Crystal, Symmetry, Case, Method, Remark, ¹⁷⁷Hf isotropic hyperfine parameter a_iso [MHz], Dipolar ¹⁷⁷Hf hyperfine coupling constant T (A∥ = a_iso + 2T) [MHz]
monoclinic HfO2, "P2_1/c, No. 14", "sulfur substitutional on oxygen paired with a barium substitutional on hafnium, charge +1, spin 1/2, on the O site with 3 Hf at a mean 2.08 Å, about C1 symmetry, nucleus: Hf with 7 O at 2.09 to 2.27 Å and 1 S at 2.54 Å, 2.54 Å from the atom with the most spin", PBEsol on HSE06 geometries, this charge is never the stable one; the isotropic part lacks core polarization, -5.29, 0.30